{"formula": "corundum-type gallium oxide", "case": "point defect As_{Ga}, charge state +2, free-carrier scattering neglected, defect concentration 1 × 10²⁰ cm⁻³, directionally averaged", "xc": "PBEsol (partly with r2SCAN force constants) + T-matrix and Boltzmann transport", "remark": "the same calculation in r2SCAN missed its lab check on dopants that give free carriers; the defect's scattering is probably a little low", "phonon thermal conductivity at 200 K [W m-1 K-1]": 23.9, "phonon thermal conductivity at 400 K [W m-1 K-1]": 10.5, "phonon thermal conductivity at 600 K [W m-1 K-1]": 6.89}